crystal; method; shortest nearest-neighbour distance across the interface [Å]; dipole-induced potential shift at the interface [eV]
P4/mmm Ba2Nb5O9(001) grown on I4/mmm Ba4Sb2O(001); r2SCAN+rVV10; 2.69; -0.70
R-3m LiPb(11-20) grown on F-43m GaN(110); r2SCAN+rVV10; 1.94; -0.80